DFT results

With hybrid DFT (HSE06), we obtain for Ge1 O3 Sn1 [R3̄] (remark: doubtful: it includes the strain energy of another functional's geometry) a ΔE_mix vs. R3̄ Sn₂O₃ and R3̄ Ge₂O₃ of 96.08 meV per atom.